DFT results

Compound & System & Functional & Remark & Result \\
\hline
clean NiSi(010) (Pnma setting, b the shortest axis) & surface Ni atom (bonded to 4 Si, and to I of the adsorbate; level with the adsorbate-free surface's top heavy atom; one of 4 alike) beside reacted SiI4 (split into I2Si (on Ni and Si) and 2 × I (on Ni and Si)), surface concentration Γ = 0.89 nm⁻² & PBEsol ΔSCF on r²SCAN+rVV10 geometries & its lab check passed, but had no case like this; the thin slab distorts; the surface is metastable, as it has a lower form; its calibration, in a metal, may not carry over; other products may be lower & core-level Ni 2p3/2 binding energy (from the Fermi level, calibrated to one measured line) 852.83 eV \\
bare NiAl(110) & surface Ni atom (bonded to 6 Al and 4 Ni, and to Cl of the adsorbate; 0.2 Å below the adsorbate-free surface's top heavy atom; one of 2 alike) beside reacted Si2Cl6 (split into Cl5Si2 (on Ni) and Cl (on Al and Ni)), coverage 1.08 per nm² & PBEsol ΔSCF on r²SCAN+rVV10 geometries & its lab check passed, but had no case like this; other products may be lower & core-level Ni 2p3/2 binding energy (from the Fermi level, calibrated to one measured line) 852.48 eV; core-level Ni 2p3/2 binding-energy shift (relative to the substrate's own line) -0.39 eV \\